## amorphous In-Ga-Zn-O (In:Ga:Zn = 5:1:3), In atom (bonded to 6 O; 2.73 Å from the defect) at interstitial H (charge -1; as a hydroxyl; nearest metals Zn at 2.4 Å, In at 2.6 Å, In at 2.7 Å, In at 2.7 Å and In at 2.8 Å)
LAK on r2SCAN geometries results
remark: such values missed their lab check, which had only other elements; a learned potential made the glass; it may ionize in a larger cell; metals trap two of the electrons, and in HSE06 such forms are almost never as stable as charge +1; the sign means little, as η is near 1
¹¹⁵In quadrupolar coupling constant C_Q: -174 MHz